Computed values

Within DFT-r2SCAN, a (101) slab of tetragonal IrCo (#141) (top layer Co, then Ir) is found to have a half the trace of the surface stress tensor (tensile positive) of 0.2 N/m.
Within DFT-r2SCAN, a (10-11) slab of hexagonal Sn3Sc5 (#193) (top layer Sc, then Sn) is found to have a half the trace of the surface stress tensor (tensile positive) of 0.9 N/m.
Within DFT-r2SCAN, the (112) surface of BaAu2Sn2 (P4/nmm) (ending in AuSn over Ba2Au2Sn2) is found to have a half the trace of the surface stress tensor (tensile positive) of 1.1 N/m.
A (110) slab of orthorhombic AuKS5 (#72) (top layer 2 S, then half a plane of K and S) was studied in DFT-r2SCAN, where its half the trace of the surface stress tensor (tensile positive) equals 0.1 N/m.
A (001) slab of monoclinic RuAg2O2F4 (#12) (top layer O, then Ag) was studied in r²SCAN+rVV10, where its half the trace of the surface stress tensor (tensile positive) equals -0.3 N/m.
A (0001) slab of hexagonal Pt2Si3 (#194) (top layer half a plane of Si, then Pt) was studied in DFT-r2SCAN, where its half the trace of the surface stress tensor (tensile positive) equals -0.8 N/m.
Within r²SCAN+rVV10, the (10-2) surface of SnPO3F (P21/c) (ending in F (out of OF) over O (out of OF) and O) is found to have a half the trace of the surface stress tensor (tensile positive) of 0.4 N/m.
A (100) slab of orthorhombic CuNd2KS4 (#63) (top layer CuNd2KS4, then CuNd2KS4) was studied in DFT-r2SCAN (remark: 4f levels left out), where its half the trace of the surface stress tensor (tensile positive) equals 0.1 N/m.
The (10-11) surface of CaMgPt2Si2 (P-3m1) (ending in half a plane of Mg over Pt) was studied in DFT-r2SCAN, where its half the trace of the surface stress tensor (tensile positive) equals 0.9 N/m.
A (1-10) slab of triclinic SrP15 (#2) (top layer half a plane of Sr, then P) was studied in r²SCAN+rVV10, where its half the trace of the surface stress tensor (tensile positive) equals -0.1 N/m.
Within DFT-r2SCAN, the (40-1) surface of NiCr2Se4 (C2/m) (ending in half a plane of Ni over Se) is found to have a half the trace of the surface stress tensor (tensile positive) of 0.5 N/m.
Within DFT-r2SCAN, a (001) slab of monoclinic Cr2GaNaO8 (#12) (top layer half a plane of Na, then O) is found to have a half the trace of the surface stress tensor (tensile positive) of -0.2 N/m.
Within DFT-r2SCAN, the (103) surface of ThCr2Si2-type SrCo2Si2 (I4/mmm) (ending in Co over Si) is found to have a half the trace of the surface stress tensor (tensile positive) of 0.0 N/m.
Within DFT-r2SCAN, the (0001) surface of Li3Al2 (R-3m) (ending in half a plane of Li over Li and Al) is found to have a half the trace of the surface stress tensor (tensile positive) of 0.4 N/m.
Within DFT-r2SCAN, a (10-1) slab of monoclinic Y6P5Se (#12) (top layer Y6P5Se, then Y6P5Se) is found to have a half the trace of the surface stress tensor (tensile positive) of 1.5 N/m.
Within r²SCAN+rVV10, a (10-1) slab of monoclinic NbTe2 (#12) (top layer Te, then Nb) is found to have a half the trace of the surface stress tensor (tensile positive) of 0.6 N/m.
A (0001) slab of hexagonal ScBa3Te5 (#193) (top layer half a plane of ScTe2, then Ba3Te3) was studied in r²SCAN+rVV10, where its half the trace of the surface stress tensor (tensile positive) equals -0.3 N/m.
Within DFT-r2SCAN, a (10-1) slab of monoclinic Ag5LaBa2S6 (#12) (top layer Ag, then AgS) is found to have a half the trace of the surface stress tensor (tensile positive) of -0.4 N/m.
A (10-10) slab of trigonal Ga2Ru3Hf (#164) (top layer half a plane of HfRu, then RuGa) was studied in DFT-r2SCAN, where its half the trace of the surface stress tensor (tensile positive) equals 2.8 N/m.
A (010) slab of orthorhombic PtCaP (#26) (top layer P, then Ca) was studied in DFT-r2SCAN, where its half the trace of the surface stress tensor (tensile positive) equals 1.5 N/m.
Within DFT-r2SCAN, a (001) slab of tetragonal Pd2SrAs2 (#139) (top layer half a plane of Sr, then As) is found to have a half the trace of the surface stress tensor (tensile positive) of 1.0 N/m.
Within DFT-r2SCAN, a (010) slab of orthorhombic ZnIr4B3 (#47) (top layer half a plane of Ir2B, then Ir2ZnB2) is found to have a half the trace of the surface stress tensor (tensile positive) of 0.0 N/m.
A (001) slab of tetragonal Ba2Sb (#139) (top layer Ba, then Sb) was studied in r²SCAN+rVV10, where its half the trace of the surface stress tensor (tensile positive) equals 0.7 N/m.
Within DFT-r2SCAN, a (001) slab of monoclinic UPb2TeO8 (#14) (top layer O, then Pb) is found to have a half the trace of the surface stress tensor (tensile positive) of 0.4 N/m.